First-principles data

VRe intermetallic in Pm3̄m was studied in DFT-HSE06, where its theoretical band gap equals 0.0 eV.
lithium yttrium telluride (LiYTe₂) in P4/mmm was studied in DFT-PBEsol, where its second-order elastic constant C13 equals 20.27 GPa, its second-order elastic constant C33 equals 136.7 GPa, its second-order elastic constant C44 equals 16.19 GPa, its Poisson's ratio (Hill) equals 0.279, its longitudinal acoustic velocity (polycrystalline average) equals 3.951 km/s and its polycrystalline shear wave velocity equals 2.189 km/s.